| Crystal | Symmetry | System | Functional | Remark | Result |
|---|---|---|---|---|---|
| Ba4Co2Ag2CN | I4/mmm | - | HISS | - | density of states within about 0.4 eV of the Fermi level 0.358 states/eV per atom |
| AuGaSe2 | P42/m | - | PET-OMAD-S (machine-learned potential) | - | lowest optical phonon at the zone centre (negative if imaginary) 46.75 cm⁻¹ |
| Hf2S | P63/mmc | biaxially strained by -1.2% in the (10-10) plane | MACE-MPA-0 (machine-learned potential) | - | lowest optical phonon at the zone centre (negative if imaginary) 60.72 cm⁻¹ |
| ZrFe4Au | F-43m | - | HISS | - | density of states within about 0.2 eV of the Fermi level 0.402 states/eV per atom; spin polarisation near the Fermi level 19.05 %; largest spin moment on one atom 3.110 μB |
| BaEu4Ca | P4/mmm | - | SevenNet-0 (machine-learned potential) | - | shear modulus (Hill average) 6.24 GPa; Young's modulus (Hill average) 16.21 GPa; elastic constant C11 22.40 GPa; elastic constant C12 5.78 GPa; elastic constant C13 11.42 GPa; elastic constant C33 19.82 GPa |
| Mg2ScSn | P4/mmm | - | r²SCAN | - | formation energy -0.4 eV/atom |
| CdNSe3 | R-3 | - | r2SCAN+D3(BJ) | - | lattice constant a 6.088 Å; lattice constant c 19.63 Å; density 5.746 g/cm³; mean distance to the nearest neighbour 2.036 Å; mean distance from Se to its nearest neighbour 1.860 Å |
| orthorhombic CaGeO3 perovskite | - | uniaxial [001] strain of +1%, laterally clamped | r²SCAN | - | lowest optical phonon at the zone centre (negative if imaginary) 146.8 cm⁻¹; mean electronic relative permittivity 4.110; long-wavelength refractive index (mean over directions) 2.027 |
| TiRhAs | F-43m | - | B1WC | - | calculated smallest direct gap 2.618 eV |
| W2TaMo3 | P4mm | - | GGA-PBEsol | - | bulk modulus 283 GPa |
| Sr2AgCuO4 | C2/m | - | GGA-PBEsol | doubtful | mean electron effective mass 1.07 m_e |
| Ta4GeSi7 | P4mm | - | MS-PBEl | - | density of states within about 0.4 eV of the Fermi level 0.275 states/eV per atom |
| NbZrAg | I4mm | - | optPBE-vdW | - | volume 19 Å³/atom |
| AgHg2InSe4 | I-42m | -3% biaxial (001) strain at constant perpendicular cell length | GGA-PBEsol | - | energy relative to the unstrained cell 18.94 meV/atom; mean in-plane stress, positive in tension -3.857 GPa |
| SrScPt2Zn | I-4m2 | - | HSE06 | - | lowest optical phonon at the zone centre (negative if imaginary) 86.01 cm⁻¹ |
| ScMnFe4 | F-43m | - | MACE-MPA-0 (machine-learned potential) | - | longitudinal speed of sound in a polycrystal 5.726 km/s; transverse speed of sound in a polycrystal 3.178 km/s; elastic Debye temperature 442.6 K |
| ScPt2Zn3 | Cmmm | - | HSEsol | - | calculated band gap 0.0 eV |
| Al2Tl2SSe3 | P3m1 | biaxially strained by -1% in the (0001) plane | r²SCAN | - | strain normal to the (0001) plane 0.579 % |
| BaCaF2 | R-3m | - | SCAN | - | formation energy -3.1 eV/atom |
| Ca2RuIrGaSi | Pmm2 | shear strain of +4.5% between the [010] and [100] directions | HSE06 | - | density of states within about 0.2 eV of the Fermi level 0.178 states/eV per atom; energy relative to the unstrained cell 10.54 meV/atom; shear stress 3.602 GPa |
| MnIr2Al | Fm-3m | in the MnCo2Al lattice | r²SCAN | - | mean distance to the nearest neighbour 2.451 Å; mean distance from the Ir site to its 8 nearest neighbours 2.451 Å |
| RuNi7 | Fm-3m | - | HSE06 | - | bulk modulus 169 GPa |
| Sr2YAgSe4 | P2/m | at a pressure of 2 GPa | GGA-PBEsol | - | calculated band gap 0.4 eV |
| BeZnHg4TeSe5 | Cm | - | GGA-PBEsol | - | bulk modulus 54 GPa |